DFT results

Formula	Case	Method	Remark	Result
InGaZnO4 with an amorphous structure	O atom (bonded to 2 In, 1 Ga and 1 Zn; 3.31 Å from the defect) at an O vacancy (charge +2; the missing O was bonded to 1 In, 1 Ga and 1 Zn; nearest metals Zn at 2.0 Å, Ga at 2.3 Å, In at 2.5 Å, Ga at 3.1 Å and Ga at 3.3 Å)	HSE06 on r2SCAN geometries	such values missed their lab check; a learned potential made the glass	electric quadrupole coupling constant C_Q of the O-17 nucleus 4.00 MHz
amorphous indium-zinc oxide (1:3 In:Zn)	O atom (bonded to 1 In and 3 Zn; 2.63 Å from the defect) at an O vacancy (charge 0; the missing O was bonded to 1 In and 3 Zn; nearest metals Zn at 1.7 Å, Zn at 1.9 Å, In at 2.2 Å, Zn at 2.4 Å and Zn at 3.1 Å)	r2SCAN meta-GGA	such values missed their lab check; a learned potential made the glass; it may ionize in a larger cell	electric quadrupole coupling constant C_Q of the O-17 nucleus 4.85 MHz; electric field gradient asymmetry parameter 0.48